PET-MAD-S 1.6 (machine-learned potential) predicts that a (001) slab of tin disulfide (SnS2) in Fd-3m (7.9 Å thick) has a surface energy γ of 0.41 J/m^2.
r²SCAN+D3(BJ) predicts that ScY2AlO6 (11-20) in P-6m2 (5.3 Å thick) has a surface energy γ of 1.49 J/m^2.
PET-OMat-S (machine-learned potential) predicts that the (100) surface of ZrOSe in P4/nmm (3.6 Å film) has a surface energy γ of 0.30 J/m^2.
PBEsol+D3 gives GaAlO3 (11-20) in R3c (4.9 Å thick) (remark: doubtful: it includes the strain energy of another functional's geometry) a surface energy γ of 2.13 J/m^2.
r²SCAN gives MnFeB8 (110) in P2/m (5.0 Å thick) (remark: doubtful: it includes the strain energy of another functional's geometry) a surface energy γ of 1.88 J/m^2.
MACE-MPA-0 (machine-learned potential) gives MnCoGe (11-20) in P63/mmc (4.0 Å thick) a surface energy γ of 1.42 J/m^2.
GGA-PBE predicts that TaNbSe8 (100) in P422 (6.0 Å thick) has a surface energy γ of 0.05 J/m^2.
LDA gives VCrAs2 (010) in Pmc21 (18.5 Å thick) a surface energy γ of 2.63 J/m^2.
MACE-MPA-0 (machine-learned potential) predicts that the (11-20) surface of Pb4SnS2Te3 in R-3m (8.8 Å film) has a surface energy γ of 0.15 J/m^2.
LDA predicts that the (001) surface of orthorhombic Ag2SO4 in Fddd (12.3 Å film) (remark: doubtful: it includes the strain energy of another functional's geometry) has a surface energy γ of 0.66 J/m^2.
PET-OMat-S (machine-learned potential) gives the (100) surface of CoNi2Si6 in Immm (5.7 Å film) a surface energy γ of 1.45 J/m^2.
r²SCAN gives Nb4CoSi (101) in P4/mcc (3.9 Å thick) (remark: doubtful: it includes the strain energy of another functional's geometry) a surface energy γ of 2.45 J/m^2.
PBE+D4 predicts that the (010) surface of In3AsSb2 in Imm2 (6.8 Å film) (remark: doubtful: it includes the strain energy of another functional's geometry) has a surface energy γ of 0.58 J/m^2.
optB88-vdW predicts that Ta2NbC3 (10-11) in P-62m (5.0 Å thick) (remark: doubtful: it includes the strain energy of another functional's geometry) has a surface energy γ of 2.38 J/m^2.
PW91 gives fcc titanium (110) (7.2 Å thick) (remark: doubtful: it includes the strain energy of another functional's geometry) a surface energy γ of 1.83 J/m^2. Measurements on Ti (phase not stated) find a mean surface energy of 1.69 J/m² (at melting point).
GGA-PBE predicts that bismuth-I (11-20) (4.6 Å thick) has a surface energy γ of 0.23 J/m^2. When Bi (phase not stated) is measured, the mean surface energy is 0.501 J/m² (509 to 518 K).
r²SCAN gives TiWGa6 (010) in C2/m (3.8 Å thick) (remark: doubtful: it includes the strain energy of another functional's geometry) a surface energy γ of 1.49 J/m^2.
GGA-PBEsol gives SrCa4S5 (11-20) in R-3m (6.1 Å thick) a surface energy γ of 1.04 J/m^2.
r²SCAN gives the (11-20) surface of InGa3AlP5 in R3m (3.9 Å film) a surface energy γ of 0.67 J/m^2.
GGA-PBE predicts that InAl2P3 (100) in Cmc21 (17.9 Å thick) has a surface energy γ of 0.77 J/m^2.
GGA-PBE predicts that AgPS3 (110) in C2/m (11.3 Å thick) has a surface energy γ of 0.05 J/m^2.
r²SCAN+D4 predicts that a (311) slab of thorium hexaboride (ThB6) in Pm-3m (3.7 Å thick) has a surface energy γ of 2.46 J/m^2.
MEAM (force field) gives CoTi (110) in Pm-3m (12.5 Å thick) a surface energy γ of 2.76 J/m^2.
r²SCAN predicts that the (100) surface of Ta5Nb in P2/m (11.4 Å film) (remark: doubtful: it includes the strain energy of another functional's geometry) has a surface energy γ of 2.88 J/m^2.
PET-OMAD-S (machine-learned potential) predicts that rocksalt scandium nitride (001) (6.8 Å thick) has a surface energy γ of 1.37 J/m^2.
r²SCAN predicts that FeSi-type ZrSb (001) (11.2 Å thick) (remark: doubtful: it includes the strain energy of another functional's geometry) has a surface energy γ of 1.09 J/m^2.
GGA-PBEsol gives Pb2SSe (100) in Pmn21 (6.4 Å thick) a surface energy γ of 0.51 J/m^2.
GGA-PBEsol predicts that MoRu (11-20) in P-6m2 (6.9 Å thick) has a surface energy γ of 3.03 J/m^2.
LDA gives the (110) surface of chalcopyrite CuInSe2 in I-42d (4.1 Å film) (remark: doubtful: it includes the strain energy of another functional's geometry) a surface energy γ of 0.45 J/m^2.
GGA-PBEsol predicts that the (001) surface of Ni3Sn2Sb2 in C2/m (15.3 Å film) has a surface energy γ of 0.87 J/m^2.
r²SCAN gives the (100) surface of YSc5N6 in C2/m (20.6 Å film) (remark: doubtful: it includes the strain energy of another functional's geometry) a surface energy γ of 1.52 J/m^2.
WC gives FeSi-type cobalt monosilicide (001) (4.4 Å thick) (remark: doubtful: it includes the strain energy of another functional's geometry) a surface energy γ of 2.31 J/m^2.